Simulation summary

Ti4RuSe8 (P-3m1) was studied in r²SCAN, where its crystal density equals 5.80 g cm⁻³, its E_hull (compound itself excluded from the hull) equals 35 meV atom⁻¹, its cohesive energy equals 4.64 eV/atom and its DOS(EF) equals 0.50 per eV per atom.
VMn2C2 (Cmcm) was studied in r²SCAN, where its magnetization M equals 0.00 μB per atom.
Sc4Zr5C8 (P-3m1) was studied in r²SCAN, where its magnetization M equals 0.00 μB per atom.
Within r²SCAN, the (30-32) surface of FeRuP (P-62m) is found to have a work function Φ of 4.47 eV.
Within r2SCAN+rVV10, K10Cd5OTe9 (C2/m) is found to have a cell volume per atom of 35.5 Å3/atom.
Within the study of doping limits (r2SCAN, against HSE06's band edges), Ca2ZnN2 (I4/mmm) is found to have a p-type doping limit relative to the valence band maximum of 0.42 eV and an n-type doping limit below the conduction band minimum of -0.93 eV.
Ru2AlAs (P21) was studied in r²SCAN, where its bulk modulus B0 equals 188 GPa.
Within r2SCAN+rVV10, CsCo3InSn4 (P6/mmm) (remark: the magnetic order is undecided) is found to have a magnetization M of 0.41 μB per atom.
The (011) surface of Mn4FeCo3 (Immm) was studied in r²SCAN, where its specific surface energy equals 2.37 J/m2.
Ba4V2O8Te (Cc) was studied in r²SCAN, where its bulk modulus B0 equals 43 GPa.
Within r²SCAN, a neutral O monovacancy in CaCu3Co4O12 (Im-3) (oxygen-rich environment) is found to have a defect formation enthalpy ΔHf of 2.09 eV.
the Li2ZnSe2(100) surface (Pmm2) was studied in r2SCAN+rVV10, where its specific surface energy equals 0.57 J/m2.
ordered Cd0.5Zn0.5Te (P-4m2) was studied in G0W0 with spin-orbit coupling, where its calculated band-gap energy equals 1.80 eV.
Within r2SCAN+rVV10, a neutral Ni monovacancy in PrNiSb (F-43m) (nickel-rich environment) is found to have a defect formation enthalpy ΔHf of -0.22 eV.
CuMg3AlS5 (R3m) was studied in r²SCAN, where its cell volume per atom equals 18.0 Å3/atom.
GeOsSe (Pmn21) (elements: metals) was studied in r2SCAN+rVV10, where its formation energy of the most stable exchange antisite pair equals 4.90 eV.